First-principles data

Task: estimate the r2SCAN+rVV10 result for the polar Pca2₁ phase of ZrO₂ with 6.25 cat.% Ge and 6.25 cat.% Sn (stress-free, one quasi-random Zr28Ge2Sn2O64 cell, lowest unconstrained path found for polarization reversal in 32 formula units) (remark: not checked against measurements; the path passes a structure below both polar states).
Answer: ferroelectric switching energy barrier 2.0 meV per formula unit

Task: estimate the LDA result for wurtzite Al0.75Sc0.25N with As on 8.33% of the anion sites (stress-free, one quasi-random Al36Sc12N44As4 cell, uniform polarization reversal through the layered hexagonal structure) (remark: not checked against measurements).
Answer: ferroelectric switching energy barrier 188.8 meV per formula unit, E_reversed − E_initial (dopants fixed in place) 30.1 meV per formula unit and switched charge density along c divided by two (Ps) 104.0 μC/cm2

Task: estimate the HSE06 on r2SCAN+rVV10 geometries result for wurtzite AlN with Li on 4.17% of the cation sites and Si on 8.33% of the cation sites (stress-free, one quasi-random Al42Si4Li2N48 cell, uniform polarization reversal through the layered hexagonal structure) (remark: not checked against measurements).
Answer: ferroelectric switching energy barrier 227.6 meV per formula unit

Q: What does r2SCAN+rVV10 give for the polar Pca2₁ phase of HfO₂ with 6.25 cat.% Sr and 6.25 cat.% W (stress-free, one quasi-random Hf28Sr2W2O64 cell, lowest unconstrained path found for polarization reversal in 32 formula units) (remark: not checked against measurements; the saddle is unconfirmed)?
A: The ferroelectric switching energy barrier is 21.3 meV per formula unit.

Q: What does r2SCAN+rVV10 give for wurtzite Zn₀.₆₇Mg₀.₃₃O with substitutional Li on 4.17% of cations, charge-compensated by O vacancies on 2.08% of the O sublattice (stress-free, one quasi-random Zn30Mg16Li2O47 cell, uniform polarization reversal through the layered hexagonal structure) (remark: not checked against measurements)?
A: The ferroelectric switching energy barrier is 37.4 meV per formula unit, the E_reversed − E_initial (dopants fixed in place) is 4.2 meV per formula unit and the switched charge density along c divided by two (Ps) is 78.4 μC/cm2.

Q: What does HSE06 on r2SCAN+rVV10 geometries give for the polar Pca2₁ phase of HfO₂ with 6.25 cat.% Y and 6.25 cat.% Ta ((001) film at 0% biaxial strain, one quasi-random Hf28Y2Ta2O64 cell, uniform polarization reversal with the polar and spacer layers swapping roles) (remark: not checked against measurements)?
A: The ferroelectric switching energy barrier is 67.7 meV per formula unit.

Task: estimate the HSE06 on r2SCAN+rVV10 geometries result for Ti-doped polar orthorhombic Hf₀.₅Zr₀.₅O₂ (Pca2₁) with Ti on 12.5% of cation sites ((111) film at 0% biaxial strain, one quasi-random Hf14Zr14Ti4O64 cell, uniform polarization reversal with the polar and spacer layers swapping roles) (remark: not checked against measurements; may be too low, as this method's own top may lie elsewhere; another path to the same state is lower).
Answer: ferroelectric switching energy barrier 21.6 meV per formula unit

Q: What does PBEsol give for wurtzite GaN with Zn on 16.7% of the cation sites and Sn on 16.7% of the cation sites (stress-free, one quasi-random Ga32Zn8Sn8N48 cell, uniform polarization reversal through the layered hexagonal structure) (remark: not checked against measurements)?
A: The ferroelectric switching energy barrier is 372.0 meV per formula unit, the E_reversed − E_initial (dopants fixed in place) is -2.5 meV per formula unit and the switched charge density along c divided by two (Ps) is 128.3 μC/cm2.

Task: estimate the r2SCAN+rVV10 result for polar Pca2₁ ZrO₂ with cation-site Sc and anion-site Cl fractions of 3.12% and 1.56% respectively (stress-free, one quasi-random Zr31ScO63Cl cell, uniform polarization reversal through the tetragonal structure) (remark: not checked against measurements).
Answer: ferroelectric switching energy barrier 54.3 meV per formula unit, E_reversed − E_initial (dopants fixed in place) 9.5 meV per formula unit and switched charge density along c divided by two (Ps) 52.8 μC/cm2

Q: What does r2SCAN give for polar o-ZrO₂ with 6.25% of the cations replaced by Tb and 1.56% of the O sites left vacant as compensation (stress-free, one quasi-random Zr30Tb2O63 cell, uniform polarization reversal with the polar and spacer layers swapping roles) (remark: not checked against measurements)?
A: The ferroelectric switching energy barrier is 20.8 meV per formula unit, the E_reversed − E_initial (dopants fixed in place) is 5.3 meV per formula unit and the switched charge density along c divided by two (Ps) is 46.1 μC/cm2.

Q: What does LDA give for the polar Pca2₁ phase of ZrO₂ with 6.25 cat.% La and 3.12 cat.% Mo (stress-free, one quasi-random Zr29La2MoO64 cell, uniform polarization reversal with oxygen crossing the cation planes, through Pbcm) (remark: not checked against measurements)?
A: The ferroelectric switching energy barrier is 120.4 meV per formula unit, the E_reversed − E_initial (dopants fixed in place) is 3.2 meV per formula unit and the switched charge density along c divided by two (Ps) is 66.8 μC/cm2.

Task: estimate the LDA result for polar o-HfO₂ with 6.25% of the cations replaced by Er and 1.56% of the O sites left vacant as compensation ((001) film at -2% biaxial strain, one quasi-random Hf30Er2O63 cell, uniform polarization reversal through the tetragonal structure) (remark: not checked against measurements).
Answer: ferroelectric switching energy barrier 54.7 meV per formula unit, E_reversed − E_initial (dopants fixed in place) 16.7 meV per formula unit and switched charge density along c divided by two (Ps) 56.6 μC/cm2

Q: What does PBEsol give for magnesium- and titanium-codoped wurtzite AlN, with 8.33% and 8.33% of cation sites occupied, respectively ((0001) film at +2% biaxial strain, one quasi-random Al40Mg4Ti4N48 cell, uniform polarization reversal through the layered hexagonal structure) (remark: not checked against measurements)?
A: The ferroelectric switching energy barrier is 152.5 meV per formula unit, the E_reversed − E_initial (dopants fixed in place) is 5.1 meV per formula unit and the switched charge density along c divided by two (Ps) is 116.5 μC/cm2.

Q: What does r2SCAN give for polar orthorhombic (Pca21) Hf0.5Zr0.5O2 with Er on 6.25% of the cation sites and compensating vacancies on 1.56% of the O sites ((001) film at -2% biaxial strain, one quasi-random Hf15Zr15Er2O63 cell, lowest unconstrained path found for polarization reversal in 32 formula units) (remark: not checked against measurements; the path passes a structure below both polar states)?
A: The ferroelectric switching energy barrier is 28.5 meV per formula unit.

Q: What does PBEsol give for polar o-Hf₀.₅Zr₀.₅O₂ with 12.5% of the cations replaced by Sc and 3.12% of the O sites left vacant as compensation ((111) film at 0% biaxial strain, one quasi-random Hf14Zr14Sc4O62 cell, uniform polarization reversal through the tetragonal structure) (remark: not checked against measurements)?
A: The ferroelectric switching energy barrier is 24.7 meV per formula unit, the E_reversed − E_initial (dopants fixed in place) is 6.4 meV per formula unit and the switched charge density along c divided by two (Ps) is 42.3 μC/cm2.

Q: What does LDA give for zinc- and hafnium-codoped wurtzite AlN, with 8.33% and 8.33% of cation sites occupied, respectively ((0001) film at +3% biaxial strain, one quasi-random Al40Zn4Hf4N48 cell, uniform polarization reversal through the layered hexagonal structure) (remark: not checked against measurements)?
A: The ferroelectric switching energy barrier is 141.1 meV per formula unit, the E_reversed − E_initial (dopants fixed in place) is -2.1 meV per formula unit and the switched charge density along c divided by two (Ps) is 109.3 μC/cm2.

Task: estimate the r2SCAN result for wurtzite BeO containing 8.33 at.% zinc relative to total cations (stress-free, one quasi-random Be44Zn4O48 cell, lowest unconstrained path found for polarization reversal in 48 formula units) (remark: not checked against measurements).
Answer: ferroelectric switching energy barrier 50.2 meV per formula unit

Task: estimate the HSE06 on r2SCAN+rVV10 geometries result for polar o-HfO₂ with 6.25% of the cations replaced by Mg and 3.12% of the O sites left vacant as compensation ((111) film at +2% biaxial strain, one quasi-random Hf30Mg2O62 cell, uniform polarization reversal with oxygen crossing the cation planes, through Pbcm) (remark: not checked against measurements).
Answer: ferroelectric switching energy barrier 204.3 meV per formula unit

Q: What does r2SCAN give for Sn-doped polar orthorhombic ZrO₂ (Pca2₁) with Sn on 6.25% of cation sites ((111) film at +2% biaxial strain, one quasi-random Zr30Sn2O64 cell, uniform polarization reversal with oxygen crossing the cation planes, through Pbcm) (remark: not checked against measurements)?
A: The ferroelectric switching energy barrier is 172.7 meV per formula unit, the E_reversed − E_initial (dopants fixed in place) is 6.7 meV per formula unit and the switched charge density along c divided by two (Ps) is 76.9 μC/cm2.

Task: estimate the HSE06 on r2SCAN+rVV10 geometries result for the polar Pca2₁ phase of Hf₀.₅Zr₀.₅O₂ with 9.38 cat.% Sc and 9.38 cat.% V (stress-free, one quasi-random Hf13Zr13Sc3V3O64 cell, lowest unconstrained path found for polarization reversal in 32 formula units) (remark: not checked against measurements).
Answer: ferroelectric switching energy barrier 7.6 meV per formula unit

Q: What does r2SCAN+rVV10 give for polar Pca2₁ orthorhombic Hf₀.₅Zr₀.₅O₂ ((011) film at -2% biaxial strain, one quasi-random Hf16Zr16O64 cell, uniform polarization reversal through the tetragonal structure) (remark: not checked against measurements)?
A: The ferroelectric switching energy barrier is 57.5 meV per formula unit, the switched charge density along c divided by two (Ps) is 57.9 μC/cm2 and the out-of-plane spontaneous polarisation is 41.7 μC/cm2.

Q: What does r2SCAN+rVV10 give for w-Al₀.₇₅Sc₀.₂₅N with 6.25% Si and 2.08% compensating vacancies on the cation sublattice ((0001) film at 0% biaxial strain, one quasi-random Al32Sc12Si3N48 cell, uniform polarization reversal through the layered hexagonal structure) (remark: not checked against measurements)?
A: The ferroelectric switching energy barrier is 285.3 meV per formula unit, the E_reversed − E_initial (dopants fixed in place) is -0.8 meV per formula unit and the switched charge density along c divided by two (Ps) is 116.6 μC/cm2.

Q: What does HSE06 on r2SCAN+rVV10 geometries give for polar Pca2₁ ZrO₂ with cation-site La and anion-site H fractions of 3.12% and 1.56% respectively (stress-free, one quasi-random Zr31LaO63H cell, uniform polarization reversal with oxygen crossing the cation planes, through Pbcm) (remark: not checked against measurements)?
A: The ferroelectric switching energy barrier is 160.6 meV per formula unit.

Q: What does LDA give for Hf₀.₅Zr₀.₅O₂:Se in the polar Pca21 orthorhombic phase, 1.56% anion-site substitution (stress-free, one quasi-random Hf16Zr16O63Se cell, lowest unconstrained path found for polarization reversal in 32 formula units) (remark: not checked against measurements)?
A: The ferroelectric switching energy barrier is 46.4 meV per formula unit.

Q: What does r2SCAN give for strontium- and germanium-codoped wurtzite GaN, with 12.5% and 12.5% of cation sites occupied, respectively (stress-free, one quasi-random Ga36Sr6Ge6N48 cell, lowest unconstrained path found for polarization reversal in 48 formula units) (remark: not checked against measurements)?
A: The ferroelectric switching energy barrier is 89.2 meV per formula unit.

Q: What does LDA give for w-ZnO with 4.17% Zr and 4.17% compensating vacancies on the cation sublattice (stress-free, one quasi-random Zn44Zr2O48 cell, uniform polarization reversal through the layered hexagonal structure) (remark: not checked against measurements)?
A: The ferroelectric switching energy barrier is 88.0 meV per formula unit, the E_reversed − E_initial (dopants fixed in place) is 15.9 meV per formula unit and the switched charge density along c divided by two (Ps) is 80.1 μC/cm2.

Task: estimate the HSE06 on r2SCAN+rVV10 geometries result for polar orthorhombic (Pca21) Hf0.5Zr0.5O2 with Sn on 6.25% of the cation sites ((111) film at +2% biaxial strain, one quasi-random Hf15Zr15Sn2O64 cell, uniform polarization reversal through the tetragonal structure) (remark: not checked against measurements).
Answer: ferroelectric switching energy barrier 49.0 meV per formula unit

Q: What does r2SCAN+rVV10 give for polar o-HfO₂ with 12.5% of the cations replaced by Tb and 3.12% of the O sites left vacant as compensation (stress-free, one quasi-random Hf28Tb4O62 cell, uniform polarization reversal with oxygen crossing the cation planes, through Pbcm) (remark: not checked against measurements)?
A: The ferroelectric switching energy barrier is 179.5 meV per formula unit, the E_reversed − E_initial (dopants fixed in place) is 25.3 meV per formula unit and the switched charge density along c divided by two (Ps) is 69.5 μC/cm2.

Task: estimate the HSE06 on r2SCAN+rVV10 geometries result for wurtzite ZnO containing 16.7 at.% cobalt relative to total cations (stress-free, one quasi-random Zn40Co8O48 cell, uniform polarization reversal through the layered hexagonal structure) (remark: not checked against measurements; a structure has almost no gap, so the k-mesh may be too coarse; an electronic state is unsure).
Answer: ferroelectric switching energy barrier 135.3 meV per formula unit

Q: What does r2SCAN+rVV10 give for Ce-doped polar orthorhombic ZrO₂ (Pca2₁) with Ce on 12.5% of cation sites ((111) film at -2% biaxial strain, one quasi-random Zr28Ce4O64 cell, lowest unconstrained path found for polarization reversal in 32 formula units) (remark: not checked against measurements)?
A: The ferroelectric switching energy barrier is 9.0 meV per formula unit.

Task: estimate the LDA result for Pca2₁ HfO₂ with an uncompensated oxygen-vacancy concentration of 3.12% of the O sublattice ((111) film at 0% biaxial strain, Hf32O62 cell, lowest unconstrained path found for polarization reversal in 32 formula units) (remark: not checked against measurements; a path that begins at a vacancy wasn't tried).
Answer: ferroelectric switching energy barrier 52.6 meV per formula unit

Q: What does r2SCAN+rVV10 give for polar o-Hf₀.₅Zr₀.₅O₂ with 3.12% of the cations replaced by Sr and 1.56% of the O sites left vacant as compensation ((111) film at -1% biaxial strain, one quasi-random Zr16Hf15SrO63 cell, uniform polarization reversal through the tetragonal structure) (remark: not checked against measurements)?
A: The ferroelectric switching energy barrier is 62.2 meV per formula unit, the E_reversed − E_initial (dopants fixed in place) is 36.5 meV per formula unit, the switched charge density along c divided by two (Ps) is 50.7 μC/cm2 and the out-of-plane spontaneous polarisation is 29.9 μC/cm2.